Simulation summary

oxygen vacancy, amorphous InGaZnO4, 270 K/ps cooling, 168-atom sample no. 1 | DD-PBE0 + transition-state theory with r2SCAN prefactors (remark: a learned potential made the glass; not checked against measurements; corrected for the glass's own relaxation) | base-10 logarithm of the diffusivity prefactor D0 in cm²/s in the +2 charge state, 100–400 °C: 0.0